Computed values

Formula & Case & Method & Remark & Result \\
\hline
thermal ALD of NiAl on Al/Ni-terminated NiAl(110) from Ni(CH2CHCH2)Cp, then AlI3, then H2 & doses: 10 Pa for 2 s then 100 Pa for 10 s then 100 Pa for 10 s, with 5 s purges & a mean-field microkinetic model on rev-vdW-DF2 (worse than guessing on published processes) & this model missed its lab check; the model has no sink for the precursor's carbon, so any that stays limits growth; no growth of NiAl, with solid C favoured; that may be false, as this functional puts deposition too far uphill; not yet steady & net Al growth per cycle (100 °C) 0.00 atoms/nm²; net Ni growth per cycle (100 °C) 0.037 atoms/nm²; net Al growth per cycle (200 °C) 0.038 atoms/nm²; net Ni growth per cycle (200 °C) 0.12 atoms/nm² \\
thermal ALD of Al3Ta on Al-terminated Al3Ta(110) from TaI5, then AlCl3, then H2 & doses: 10 Pa for 2 s then 100 Pa for 10 s then 100 Pa for 10 s, with 5 s purges & a mean-field microkinetic model on optB88-vdW//rev-vdW-DF2 (worse than guessing on published processes) & this model missed its lab check; growth from the precursor alone may be false; saturation is unsure, as dense layers rebuild the surface; no growth of Al3Ta, with solid Ta3I7 favoured; that may be false, as this functional puts deposition too far uphill; the outcome rests on a by-product's vapour pressure, which is very unsure & net Al growth per cycle (200 °C) 0.00 atoms/nm²; net Ta growth per cycle (200 °C) 0.00 atoms/nm² \\
thermal ALD of TiAl on Al-terminated γ-TiAl(110) from Ti(N(CH3)2)2Cl2, then Al(CH3)3 & doses: 10 Pa for 2 s then 100 Pa for 10 s, with 5 s purges & a mean-field microkinetic model on r2SCAN+rVV10//rev-vdW-DF2 (worse than guessing on published processes) & this model missed its lab check; growth from the precursor alone may be false; the model has no sink for the precursor's carbon, so any that stays limits growth; saturation is unsure, as dense layers rebuild the surface; the slab's lower magnetic state isn't used; the cycles deposit an excess of the co-reactant's metal, with solid AlN favoured; the co-reactant alone keeps depositing its own metal & net Al growth per cycle (400 °C) 7.3 atoms/nm²; net Ti growth per cycle (400 °C) 0.00 atoms/nm² \\
thermal atomic layer deposition of RuAl from sequential pulses of Ru(acac)3 and Al(CH₃)₃ on the Al-terminated RuAl(100) surface & doses: 10 Pa for 2 s then 100 Pa for 10 s, with 5 s purges, acac: acetylacetonate & a mean-field microkinetic model on r2SCAN+rVV10//rev-vdW-DF2 (worse than guessing on published processes) & this model missed its lab check; the model has no sink for the precursor's carbon, so any that stays limits growth; saturation is unsure, as dense layers rebuild the surface; no growth of RuAl, with solid C favoured; that may be false, as this functional puts deposition too far uphill; not yet steady & net Al growth per cycle (200 °C) 0.00 atoms/nm²; net Ru growth per cycle (200 °C) 0.0096 atoms/nm² \\
thermal ALD of Al3Ti on Al-terminated Al3Ti(110) from TiCl4, then AlH3(N(CH3)3) & doses: 10 Pa for 2 s then 100 Pa for 10 s, with 5 s purges & a mean-field microkinetic model on optB88-vdW//rev-vdW-DF2 (worse than guessing on published processes) & this model missed its lab check; some by-products' volatility is assumed; saturation is unsure, as dense layers rebuild the surface; the cycles deposit an excess of the co-reactant's metal, off the film's composition, with solid AlN favoured; the amount may depend on the film's assumed reach; the co-reactant alone keeps depositing its own metal; the outcome rests on a by-product's vapour pressure, which is very unsure & net Al growth per cycle (300 °C) 1.2e+07 atoms/nm²; net Ti growth per cycle (300 °C) 8.8 atoms/nm² \\
thermal ALD of Al3Sc on Al/Sc-terminated Al3Sc(111) from ScCp2Cl, then Al(N(CH3)2)3, then H2 & doses: 10 Pa for 2 s then 100 Pa for 10 s then 100 Pa for 10 s, with 5 s purges & a mean-field microkinetic model on r2SCAN+rVV10//rev-vdW-DF2 (worse than guessing on published processes) & this model missed its lab check; the model has no sink for the precursor's carbon, so any that stays limits growth; saturation is unsure, as dense layers rebuild the surface; no growth of Al3Sc, with solid ScN favoured; that may be false, as this functional puts deposition too far uphill & net Al growth per cycle (100 °C) 0.00 atoms/nm²; net Sc growth per cycle (100 °C) 0.00 atoms/nm² \\
thermal ALD of CuAl2 on Al-terminated θ-CuAl2(001) from [Cu(Me-amd)]2, then Al(CH3)2Cl, then H2 & doses: 10 Pa for 2 s then 100 Pa for 10 s then 100 Pa for 10 s, with 5 s purges, Me-amd: N,N'-dimethylacetamidinate & a mean-field microkinetic model on RPBE//rev-vdW-DF2 (worse than guessing on published processes) & this model missed its lab check; growth from the precursor alone may be false; the precursor already loosens a ligand as it lands; the model has no sink for the precursor's carbon, so any that stays limits growth; saturation is unsure, as dense layers rebuild the surface; no growth of CuAl2, with solid C favoured; that may be false, as this functional puts deposition too far uphill; not yet steady & net Al growth per cycle (100 °C) 0.00 atoms/nm²; net Cu growth per cycle (100 °C) 0.0094 atoms/nm²; net Al growth per cycle (200 °C) 0.0075 atoms/nm²; net Cu growth per cycle (200 °C) 0.00 atoms/nm² \\
thermal ALD, film: CoAl, starting surface: CoAl(110), mixed Al/Co termination, pulse sequence: Co(CO)₃(NO), AlH(CH₃)₂ & doses: 10 Pa for 2 s then 100 Pa for 10 s, with 5 s purges & a mean-field microkinetic model on r2SCAN+rVV10//rev-vdW-DF2 (worse than guessing on published processes) & this model missed its lab check; growth from the precursor alone may be false; the model has no sink for the precursor's carbon, so any that stays limits growth; saturation is unsure, as dense layers rebuild the surface; the slab's lower magnetic state isn't used; no growth of CoAl, with solid C favoured; that may be false, as this functional puts deposition too far uphill; not yet steady & net Al growth per cycle (100 °C) 0.00 atoms/nm²; net Co growth per cycle (100 °C) 0.0092 atoms/nm² \\
thermal ALD of IrAl on Al/Ir-terminated IrAl(110) from IrCp(CO)2, then AlH3(N(CH3)3) & doses: 10 Pa for 2 s then 100 Pa for 10 s, with 5 s purges & a mean-field microkinetic model on optB88-vdW//rev-vdW-DF2 (worse than guessing on published processes) & this model missed its lab check; the model has no sink for the precursor's carbon, so any that stays limits growth; growth, off the film's composition, with solid AlN favoured; the co-reactant alone keeps depositing its own metal & net Al growth per cycle (100 °C) 7.5 atoms/nm²; net Ir growth per cycle (100 °C) 0.18 atoms/nm² \\
Rh(acac)3/AlCl₃/H₂ thermal ALD process for RhAl on Al/Rh-terminated RhAl(110) & doses: 10 Pa for 2 s then 100 Pa for 10 s then 100 Pa for 10 s, with 5 s purges, acac: acetylacetonate & a mean-field microkinetic model on optB88-vdW//rev-vdW-DF2 (worse than guessing on published processes) & this model missed its lab check; the model has no sink for the precursor's carbon, so any that stays limits growth; no growth of RhAl, with solid Al2O3 favoured; that may be false, as this functional puts deposition too far uphill & net Al growth per cycle (400 °C) 0.0063 atoms/nm²; net Rh growth per cycle (400 °C) 0.0063 atoms/nm² \\